| crystal | space group | case | theory | substitution energy [eV] |
|---|---|---|---|---|
| Pd3In2S2 | R-3m | Se_S center, 1 in every 8 substituted | r²SCAN+rVV10 | 0.3 |